First-principles data

According to r2SCAN, YScCu2Si2 (Imm2) (remark: doubtful: the cell and its end members may not have kept one structure) has an energy of mixing from YCuSi and ScCuSi in the P63/mmc structure of 25.61 meV/atom. At the PET-OMat-S (machine-learned potential) level, Y3ScCu4Si4 (C2/m) (remark: doubtful: the cell and its end members may not have kept one structure) shows an energy of mixing from YCuSi and ScCuSi in the P63/mmc structure of 9.201 meV/atom.